| Formula | Symmetry | Case | Theory | Remark | E_surf [J m-2] |
|---|---|---|---|---|---|
| AlSbI6 | C2/m | (20-1) surface | r2SCAN+rVV10 | - | 0.1 |
| V6OsSi | Pm-3 | (110) surface | r²SCAN | - | 3.2 |
| (123)-oriented SnCdCuAgSe4 surface | I-4, no. 82 | - | r2SCAN+rVV10 | - | 0.6 |
| (311)-oriented C15 W2Hf surface | Fd-3m, no. 227 | - | r²SCAN | - | 3.2 |
| (10-11)-oriented CrTiAs surface | P-62m, no. 189 | non-spin-polarized | GGA-PBEsol | perhaps lowered by a distortion | 2.0 |
| (110)-oriented LaIrSi-type PtBaAs surface | - | - | r²SCAN | - | 0.7 |
| (001)-oriented GaSc4S3 surface | I4/mmm, no. 139 | - | r²SCAN | - | 0.8 |
| (111)-oriented Co6FeMn surface | Amm2, no. 38 | - | r²SCAN | - | 2.6 |
| (331)-oriented Co4TiZr surface | F-43m, no. 216 | - | r²SCAN | - | 2.5 |
| (100)-oriented Be16Zn15MgTe32 surface | I-4m2, no. 119 | - | r²SCAN | - | 0.4 |
| (0001)-oriented TiKIO6 surface | P312, no. 149 | - | r²SCAN | may be polar | 0.9 |
| (101)-oriented ZnLi2SiTe4 surface | I-42m, no. 121 | - | r²SCAN | - | 0.3 |